Calculated properties

1. Pb2Si3Ge in P-6m2: DFT-PBE enthalpy of mixing ΔH_mix from the P-6m2 end members PbGe2 and PbSi2 15.71 meV per atom